compound & case & functional & remark & ¹⁷O NMR quadrupolar coupling parameter C_Q [MHz] \\
\hline
a-InGaZnO4 at a low density of 4.75 g/cm³ & O atom (bonded to 2 Ga and 1 Zn at 1.81 to 1.97 Å), defect-free, melt-quenched sample 7 & HSE06 on r²SCAN geometries & such values missed their lab check; a learned potential made the glass & 4.91 \\